Simulation summary

Compound	Symmetry	System	Method	Result
rock-salt CaO	Fm-3m	wavelength: 193, thickness: 2000, diameter: 50, bias: 3, gap: HSE06, bands: semilocal	a photodiode's simulation (drift-diffusion, with HSE06's gap and AMSET on r²SCAN's bands)	photodetector bandwidth 4.67 GHz; QE at 193 nm 100 %; bandwidth-efficiency product 4.67 GHz; photocurrent density at saturation 460.3 A/cm²
NaZn2InTe4	I-42m	wavelength: 470, thickness: 400, diameter: 20, bias: 0.8, gap: HSE06, bands: semilocal	a photodiode's simulation (drift-diffusion, with HSE06's gap and AMSET on r²SCAN's bands)	photodetector bandwidth 35.18 GHz; QE at 470 nm 100 %; bandwidth-efficiency product 35.13 GHz; photocurrent density at saturation 5914.5 A/cm²
fischesserite (Ag3AuSe2)	-	-	a photodiode's simulation (drift-diffusion, with HSE06's gap and AMSET on r²SCAN's bands)	photodetector bandwidth 6.03 GHz; bandwidth-efficiency product 6.03 GHz; photocurrent density at saturation 663.4 A/cm²; QE at 780 nm 100 %
monoclinic SrAl2O4	No. 4	-	a photodiode's simulation (drift-diffusion, with HSE06's gap and AMSET on r²SCAN's bands)	photodetector bandwidth 0.09 GHz; bandwidth-efficiency product 0.04 GHz; photocurrent density at saturation 29.6 A/cm²; QE at 193 nm 47 %